c-Si, Si interstitial, charge +1, spin 1/2, about C3v symmetry, nucleus: Si with 4 Si at 2.35 to 2.36 Å, 5.68 Å from the atom with the most spin, mean of 3 alike; HSE06 hybrid DFT (remark: this charge is never the stable one); local spin population from Voronoi analysis 0.003 electrons; site-projected net spin of s character (PAW sphere) 0.002 electrons